Formula; Case; Theory; Remark; Result
amorphous Si3N4 film surface with NH2 and NH site densities of 4.3 and 4.3 nm⁻², respectively; "reaction N-H* + HfI4 → N-HfI3* + HI at a full inhibitor layer of acetic acid (bound by AcOH + NH2* → C2H3O2* + NH3; 4.3 per nm²), less one molecule per cell,, lateral cell area: 1.16 nm²"; r2SCAN+rVV10; "one patch of a glass that a learned potential made; the slab has a lower form"; "Bader charge on the reacting N atom in the transition state -2.10 e; Bader charge on the reacting H atom in the transition state 0.10 e; Bader charge on the reacting Hf atom in the transition state 2.30 e; Bader charge on the reacting I atom in the transition state -0.17 e"
clean Mo(110); "reaction NMe2* + H* → HNMe2 (ligand's removal by adsorbed hydrogen; following HNMe2 → NMe2* + H*), 1.12 nm² slab cell"; r2SCAN+rVV10; -; "Bader charge on the reacting N atom in the transition state -1.08 e; Bader charge on the reacting H atom in the transition state 0.01 e"
amorphous SiO2 with 4.1×10¹⁴ OH/cm²; "reaction [C4H12NSi]* + Mo(CO)6 → [C4H12NSi]Mo(CO)5* + CO at a full inhibitor layer of bis(dimethylamino)dimethylsilane (bound by SiMe2(NMe2)2 + H* → SiC4H12N* + C2H7N; 2.1 per nm²), lateral cell area: 1.45 nm²"; r2SCAN+rVV10; "one patch of a glass that a learned potential made; the slab has a lower form"; "Bader charge on the reacting N atom in the transition state -1.46 e; Bader charge on the reacting Mo atom in the transition state 1.44 e; Bader charge on the reacting C atom in the transition state 1.11 e"
otherwise clean GaN(10-10) surface; "reaction Al(CH3)3(g) + NH2* → NH(Al(CH3)2)* + CH4(g) (exchange with a surface group; the two bonds swap partners) at a surface Ga atom, H* on an N next to the site, 1.32 nm² cell"; r2SCAN+rVV10; -; "Bader charge on the reacting N atom in the transition state -1.60 e; Bader charge on the reacting H atom in the transition state 0.34 e; Bader charge on the reacting Al atom in the transition state 2.42 e; Bader charge on the reacting C atom in the transition state -0.55 e"
amorphous Si2N2O (1.7 NH2/nm², 3.4 OH/nm², 3.4 NH/nm²); reaction N-H* + SiH4 → N-SiH3* + H2, lateral cell area: 1.18 nm²; r2SCAN+rVV10; "one patch of a glass that a learned potential made; the slab has a lower form"; "Bader charge on the reacting N atom in the transition state -1.76 e; Bader charge on the reacting Si atom in the transition state 2.82 e"
clean Ru(0001); "reaction C6H6N* + H2O → aniline + OH* at a full inhibitor layer of aniline (bound by aniline → C6H6N* + ½ H2; 1.9 per nm²), lateral cell area: 1.57 nm²"; r2SCAN+rVV10; -; "Bader charge on the reacting N atom in the transition state -1.21 e; Bader charge on the reacting O atom in the transition state -1.17 e; Bader charge on the reacting H atom in the transition state 0.59 e"
AlN (0001) growth surface, 2×2, with N adatoms and H surface coverage; "reaction In(CH3)3(g) + H* → In(CH3)2* + CH4(g) (exchange with a surface group; the molecule's C atom bonds to the surface group's H atom, and the rest of the molecule stays on the surface) at a surface N adatom, 1.00 nm² slab cell"; r2SCAN+rVV10; -; "Bader charge on the reacting N atom in the transition state -2.14 e; Bader charge on the reacting H atom in the transition state 0.37 e; Bader charge on the reacting In atom in the transition state 1.34 e; Bader charge on the reacting C atom in the transition state -0.42 e"
m-HfO2(-111) surface with mixed hydroxylation, 2.3 bridging and 2.3 terminal OH per nm²; "reaction O-Hf(C5H5)(NMe2)2* + H2O → O-Hf(C5H5)(NMe2)(OH)* + HNMe2 (co-reactant's ligand exchange; following O-H* + HfCp(NMe2)3 → O-Hf(C5H5)(NMe2)2* + HNMe2; the grafted Hf is bonded to two O of the surface), 1.31 nm² slab cell"; r2SCAN+rVV10; -; "Bader charge on the reacting N atom in the transition state -1.25 e; Bader charge on the reacting O atom in the transition state -1.27 e; Bader charge on the reacting H atom in the transition state 0.57 e"